| compound | symmetry | system | theory | result |
|---|---|---|---|---|
| Hf1 La2 O5 | C2/c | substitutional Cl impurity at the O site (Cl_O) (site 1 of 3), 10% Cl | BLYP | cell spin magnetic moment 1 Bohr magnetons; maximum local spin moment 0.222 Bohr magnetons |
| La4BiAs2Se | P2/m | - | vdW-DF-cx | average DOS within approximately ±0.4 eV of the Fermi level 0.327 states/eV per atom |